Simulation summary

gaseous IrO (name: iridium monoxide) was studied in ωB97M-V//ωB97X-D3(BJ) (remark: not checked against measurements; includes a large, rough spin-orbit shift), where its VDE of the anion equals 1.90 eV. gaseous CuCp(C2Me2) (name: (2-butyne)(cyclopentadienyl)copper) was studied in r2SCAN-D4//ωB97X-D3(BJ) (remark: not checked against measurements; the ion is at best metastable), where its VDE of the anion equals 2.09 eV. Within PBE0-D3(BJ)//ωB97X-D3(BJ), gaseous W(CO)(NH3) (name: ammine(carbonyl)tungsten) (remark: not checked against measurements; an electronic state is unsure) is found to have a VDE of the anion of 0.77 eV. gaseous BH(NH3) (name: amminehydridoboron) was studied in r2SCAN-D4//ωB97X-D3(BJ) (remark: not checked against measurements; the ion is at best metastable), where its anion vertical detachment energy (anion consists of loosely bound fragments) equals 0.85 eV. Within PBE0-D3(BJ)//ωB97X-D3(BJ), gaseous RhCl(CO) (name: carbonylchlororhodium) (remark: not checked against measurements) is found to have a VDE of the anion of 2.83 eV. gaseous Rh(CO)(PF3) (name: carbonyl(trifluorophosphine)rhodium) was studied in ωB97M-V//ωB97X-D3(BJ) (remark: not checked against measurements; unsure, as CCSD(T) disagrees), where its VDE of the anion equals 2.65 eV. Within B2GP-PLYP-D3(BJ)//ωB97X-D3(BJ), gaseous Ir(C5Me5)(CO)2 (name: dicarbonyl(pentamethylcyclopentadienyl)iridium) (remark: not checked against measurements; the ion is at best metastable) is found to have a VDE of the anion of 1.00 eV. Within PBE0-D3(BJ)//ωB97X-D3(BJ), gaseous Ru(acac)(CO) (name: (acetylacetonato)(carbonyl)ruthenium) (remark: not checked against measurements; a ground state's spin is unsure; not a one-electron transition, so may not be a spectrum's first strong band) is found to have a VDE of the anion of 1.77 eV.